Simulation summary

When an Y_Zr-N_O pair in ordered Hf0.5Zr0.5O2 (Pc) (polar orthorhombic phase, Hf and Zr in alternate (001) planes, charge +1, spin 1/2, on the O site with 2 Hf and 1 Zr at a mean 2.11 Å, about C1 symmetry, nucleus: Y with 7 O at 2.15 to 3.02 Å and 1 N at 2.62 Å, part of the defect, 2.62 Å from the atom with the most spin) is calculated with DFT-HSE06 (remark: the isotropic part lacks core polarization), the A_iso(⁸⁹Y) is -15.8 MHz and the ⁸⁹Y dipolar hyperfine coupling constant T (A∥ = A_iso + 2T) is -2.89 MHz. When a V_N-Y_Al pair in aluminum nitride (charge -1, spin 1, about Cs symmetry, nucleus: Y with 4 N at 2.20 to 2.89 Å, part of the defect and with the most spin) is calculated with PBEsol on HSE06 geometries (remark: hardly checked against measurements for such a metal; the ground state is unsure; the orbital term is left out, and may be large; the isotropic part lacks core polarization), the A_iso(⁸⁹Y) is -6.78 MHz and the ⁸⁹Y dipolar hyperfine coupling constant T (A∥ = A_iso + 2T) is -3.45 MHz. When a Zr_Y-Ca_Y pair in C-type yttrium oxide (charge +1, spin 1/2, on the Y site with 6 O at a mean 2.28 Å and the Y site with 6 O at a mean 2.28 Å, about C1 symmetry, nucleus: Y with 6 O at 2.17 to 2.54 Å, 2.54 Å from the atom with the most spin) is calculated with PBEsol on HSE06 geometries (remark: the isotropic part lacks core polarization), the A_iso(⁸⁹Y) is 6.25 MHz and the ⁸⁹Y dipolar hyperfine coupling constant T (A∥ = A_iso + 2T) is -1.25 MHz. We ran DD-PBE0 on HSE06 geometries on the Y_C defect in cubic diamond (carbon) (charge 0, spin 1/2, about Cs symmetry, nucleus: Y with 12 C at 1.94 to 2.65 Å, part of the defect, 1.94 Å from the atom with the most spin) (remark: hardly checked against measurements for such a metal; the orbital term is left out, and may be large; the isotropic part lacks core polarization) and found that its A_iso(⁸⁹Y) is 9.67 MHz and its ⁸⁹Y dipolar hyperfine coupling constant T (A∥ = A_iso + 2T) is -21.6 MHz. We ran DD-PBE0 on HSE06 geometries on an Y_Hf-N_O pair in hafnium silicate (I41/amd) (charge 0, spin 1, about Cs symmetry, nucleus: Y with 7 O at 2.19 to 2.38 Å and 1 N at 2.68 Å, part of the defect, 2.68 Å from the atom with the most spin) (remark: the isotropic part lacks core polarization) and found that its A_iso(⁸⁹Y) is 0.49 MHz and its ⁸⁹Y dipolar hyperfine coupling constant T (A∥ = A_iso + 2T) is -1.22 MHz. We ran DD-PBE0 on HSE06 geometries on an Y_Ge-Si_Ge pair in quartz-type germanium dioxide (charge 0, spin 1/2, about C1 symmetry, nucleus: Y with 6 O at 2.04 to 3.06 Å, part of the defect, 2.48 Å from the atom with the most spin) (remark: a lower, rearranged state exists; the isotropic part lacks core polarization) and found that its A_iso(⁸⁹Y) is 4.84 MHz and its ⁸⁹Y dipolar hyperfine coupling constant T (A∥ = A_iso + 2T) is 0.06 MHz. We ran PBEsol on HSE06 geometries on an Y_Hf-F_O pair in hafnium oxide (Pca21) (charge -1, spin 1/2, on the O site with 3 Hf at a mean 2.10 Å, about C1 symmetry, nucleus: Y with 7 O at 2.14 to 2.91 Å and 1 F at 2.36 Å, part of the defect, 3.88 Å from the atom with the most spin) (remark: hardly checked against measurements for such a metal; this charge is never the stable one; the electron may be partly the host's own; the isotropic part lacks core polarization) and found that its A_iso(⁸⁹Y) is -0.30 MHz and its ⁸⁹Y dipolar hyperfine coupling constant T (A∥ = A_iso + 2T) is -0.10 MHz. We ran PBEsol on HSE06 geometries on an Y_Zr-Ge_Zr pair in monoclinic zirconia (charge 0, spin 1/2, about C1 symmetry, nucleus: Y with 7 O at 2.16 to 2.59 Å, part of the defect, 4.55 Å from the atom with the most spin) (remark: a lower, rearranged state exists; the isotropic part lacks core polarization) and found that its A_iso(⁸⁹Y) is -5.59 MHz and its ⁸⁹Y dipolar hyperfine coupling constant T (A∥ = A_iso + 2T) is -1.55 MHz.